Calculated properties

* ordered In0.75Ga0.25As0.875Sb0.125 in Cm, neutral Sb_In (site 3 of 6), 48 atoms/cell: r²SCAN0 (remark: doubtful: the moment doesn't fit the electron count, so bands are partly filled on this k-mesh) calculated energy separation between the highest filled and lowest empty states 0.000 eV, total magnetic moment per cell 1 μB, largest local spin magnetic moment μ_spin 0.086 μB
* LaTaN2O in Fmm2, Ge_N (4-fold site), on 1 of 12 sublattice sites: SOGGA calculated energy separation between the highest filled and lowest empty states 0.000 eV
* 1T-platinum disulphide in P-3m1, Li_Pt, on 1 of 9 sublattice sites: HSE06+D3(BJ) calculated energy separation between the highest filled and lowest empty states 0.000 eV
* SnTaO3 in C2, As_O (site 3 of 3), with 5.56% arsenic: r²SCAN calculated energy separation between the highest filled and lowest empty states 0.000 eV
* scheelite-type LuVO4 in I41/a, Ti substituting for Lu, 1 in 4: DD-r²SCANH calculated energy separation between the highest filled and lowest empty states 2.521 eV, total magnetic moment per cell 1 μB, largest local spin magnetic moment μ_spin 0.793 μB
* ordered Sn0.375Si0.625 in Pmm2, neutral F_i, 32 atoms/cell: HSE06 calculated energy separation between the highest filled and lowest empty states 0.000 eV
* ordered In0.5Ga0.5As in I-42m, Pb_Ga (site 2 of 2), with 25% lead: GGA-PBEsol calculated energy separation between the highest filled and lowest empty states 0.000 eV
* ordered In0.5Ga0.5Se0.75Te0.25 in Cm, neutral Te_Se (site 2 of 3), 48 atoms/cell: rVV10 calculated energy separation between the highest filled and lowest empty states 0.095 eV
* ordered Y2Hf0.5Zr0.5O5 in P-1, N_O (site 4 of 5), on 1 of 20 sublattice sites: HSE06 calculated energy separation between the highest filled and lowest empty states 2.709 eV, total magnetic moment per cell 1 μB, largest local spin magnetic moment μ_spin 0.719 μB
* ordered Ga0.625Al0.375As0.5Sb0.5 in Cm, neutral V_As (site 2 of 4), 32 atoms/cell: LDA calculated energy separation between the highest filled and lowest empty states 0.000 eV
* SbBrCl3 in P1, neutral V_Br (site 1 of 2), 30 atoms/cell: RS-DDH calculated energy separation between the highest filled and lowest empty states 1.986 eV, total magnetic moment per cell 1 μB, largest local spin magnetic moment μ_spin 0.199 μB
* SnPtSe4 in P-3m1, neutral V_Se (site 1 of 4), 48 atoms/cell: HSE06+D3(BJ) calculated energy separation between the highest filled and lowest empty states 0.047 eV
* ordered Mg0.75Zn0.25O in Cm, Au_Mg (site 1 of 3), on 1 of 12 sublattice sites: DD-PBE0 calculated energy separation between the highest filled and lowest empty states 2.485 eV, total magnetic moment per cell 1 μB, largest local spin magnetic moment μ_spin 0.450 μB
* Hg3STe2 in Cm: HSE06 calculated energy separation between the highest filled and lowest empty states 0.083 eV
* InAlSe3, As substituting for Se (next to 3 Al) in a sheet, 2.78% As: HSE06 calculated energy separation between the highest filled and lowest empty states 0.000 eV
* Sc6GaN7 in I4/mmm, Mg_Sc (site 1 of 3), with 8.33% magnesium: GAM calculated energy separation between the highest filled and lowest empty states 0.000 eV
* wurtzite-stannite copper zinc tin sulphide, Cd_Zn, on 1 of 4 sublattice sites: HSE06 calculated energy separation between the highest filled and lowest empty states 1.206 eV
* scheelite-type barium molybdate(VI), Rh_Mo, on 1 of 4 sublattice sites: HSE06 calculated energy separation between the highest filled and lowest empty states 1.600 eV, total magnetic moment per cell 1 μB, largest local spin magnetic moment μ_spin 0.403 μB
* BaSrSi in Pnma: r²SCAN+D3(BJ)-ATM calculated energy separation between the highest filled and lowest empty states 0.137 eV
* Na2BiInSe4 in P2/m, neutral Bi_Na (site 1 of 2), 32 atoms/cell: r²SCAN+D3(BJ) (remark: doubtful) calculated energy separation between the highest filled and lowest empty states 0.109 eV
* InAl3P2As2 in P3m1, neutral As vacancy (next to 3 Al and 1 In), 72-atom cell: AK13 calculated energy separation between the highest filled and lowest empty states 0.000 eV
* In3PAsSb in Pmm2: GGA-PBEsol calculated energy separation between the highest filled and lowest empty states 0.000 eV
* ordered W0.75Mo0.25S1.25Te0.75 in P3m1, neutral V_S (site 1 of 5), 36 atoms/cell: rVV10 calculated energy separation between the highest filled and lowest empty states 0.000 eV
* In3Ga3As2Sb4 in P3m1: HSE06 calculated energy separation between the highest filled and lowest empty states 0.029 eV
* ordered BaZr0.5Ti0.5O3 in P4mm, neutral V_O (next to 1 Ti and 1 Zr), 30 atoms/cell: DD-PBE0 calculated energy separation between the highest filled and lowest empty states 0.000 eV, largest local spin magnetic moment μ_spin 0.245 μB
* ordered Sn0.3125Ge0.375Si0.3125 in P1, neutral V_Sn (site 1 of 5), 32 atoms/cell: HSE06 calculated energy separation between the highest filled and lowest empty states 0.000 eV
* HfSiC2 in P-4m2, B_C, on 1 of 16 sublattice sites: r²SCAN+rVV10 calculated energy separation between the highest filled and lowest empty states 0.000 eV
* SrSnGe in P3m1, In_Sn, on 1 of 9 sublattice sites: HSE06 calculated energy separation between the highest filled and lowest empty states 0.000 eV
* CaMo2O4 in Imma, vanadium replacing Mo, on 1 of 8 sublattice sites: GGA-PBEsol (remark: doubtful: the cell isn't fully relaxed) calculated energy separation between the highest filled and lowest empty states 0.000 eV
* Zn2Sn2NAs3 in C2, Hg_Zn, on 1 of 8 sublattice sites: LDA calculated energy separation between the highest filled and lowest empty states 0.052 eV
* TaAgS2 in P6_3/mmc: mBEEF calculated energy separation between the highest filled and lowest empty states 0.000 eV
* Cd2GeAs4 in Pnma, Mn_As (4-fold site), on 1 of 16 sublattice sites: HSE06 (remark: doubtful: the moment doesn't fit the electron count, so bands are partly filled on this k-mesh) calculated energy separation between the highest filled and lowest empty states 0.000 eV, total magnetic moment per cell 4.5 μB, largest local spin magnetic moment μ_spin 4.272 μB